Calculated properties

When C2H6Mg [P2_1/c] is calculated with GLLB-SC, the conduction-band effective mass is 0.51 m0.
We ran PBEsol+D3 on CaTi2O4-type MgAl2O4 and found that its conduction-band effective mass is 0.36 m0.
When Sc4SSeTe4 [Cm] is calculated with HSE06+D3(BJ) (remark: doubtful), the conduction-band effective mass is 0.53 m0.
We ran r2SCAN+D3(BJ) on C2Cl4N3P [Cmcm] (+0.5% equibiaxial strain in (001)) (remark: doubtful) and found that its conduction-band effective mass is 4.52 m0.
We ran DFT (PBEsol) on K2MnS2 [Ibam] (-0.75% strain applied along the [100] axis) and found that its conduction-band effective mass is 3.94 m0.
We ran GFN1-xTB (tight binding) on Si2CN4 [Aea2] (-4.5% equibiaxial strain in (010)) and found that its conduction-band effective mass is 1.64 m0.
When C16H10ZnN4O2 [P-1] is calculated with rVV10 (remark: doubtful), the conduction-band effective mass is 5.03 m0.
We ran DFT (r2SCAN) on NaLiZnO2 [P3m1] and found that its conduction-band effective mass is 0.32 m0.
When Na2SrSe2 [P-3m1] is calculated with hybrid DFT (HSE06), the conduction-band effective mass is 0.24 m0.
We ran SCAN+rVV10 on Cs2AgBiCl6 double perovskite (-1.5% equibiaxial strain in (001)) and found that its conduction-band effective mass is 0.37 m0.
When Ti3WN6 [Cmc2_1] is calculated with DFT (r2SCAN), the conduction-band effective mass is 1.25 m0.
When SrCaY4O8 [F-43m] (-1.6% equibiaxial strain in (001)) is calculated with DFT (r2SCAN), the conduction-band effective mass is 0.47 m0.
When WO3 [P4/nmm] (sheared by +4.5% between the [100] and [001] axes) is calculated with DFT (PBEsol) (remark: doubtful), the conduction-band effective mass is 0.24 m0. Measurements on unstrained WO3 (P21/c) find an electron mass of 0.9 m_e (298 K, approximate value).
We ran DFT (r2SCAN) on KCdGeO3F [P-6m2] (cell parameters taken from KSrGeO3F) and found that its conduction-band effective mass is 0.32 m0.
When WSe2 [P-6m2] (sheared by +5.4% between the [11-20] and [1-100] axes) is calculated with rev-vdW-DF2 (remark: doubtful), the conduction-band effective mass is 0.52 m0.
When LiNbO3-type ZnSnO3 [R3c] (+1.5% equibiaxial strain in (11-20), other strain components zero) is calculated with hybrid DFT (HSE06), the conduction-band effective mass is 0.22 m0.
We ran DFT (r2SCAN) on Mg2PN3 [Cmce] and found that its conduction-band effective mass is 0.43 m0.
When C3H5AuFN [P2_1/m] is calculated with PBEsol+D3(BJ), the conduction-band effective mass is 1.96 m0.
When B8N2AsP3Sb2 [C2] is calculated with SCAN, the conduction-band effective mass is 0.30 m0.
When IrN2 [P2_1/c] (-1.5% equibiaxial strain in (100)) is calculated with DFT (r2SCAN), the conduction-band effective mass is 1.67 m0.
When PbH3Br [Cmc2_1] (under 7.5 GPa pressure) is calculated with r2SCAN-L, the conduction-band effective mass is 0.28 m0.
When Pb4MgS3Se2 [I4mm] is calculated with DFT (PBEsol), the conduction-band effective mass is 0.25 m0.
We ran DFT (PBEsol) on SrAlGeH [P3m1] and found that its conduction-band effective mass is 0.22 m0.
When Pb3CdSnTe5 [R3m] (+0.8% equibiaxial strain in (0001)) is calculated with DFT (r2SCAN), the conduction-band effective mass is 0.13 m0.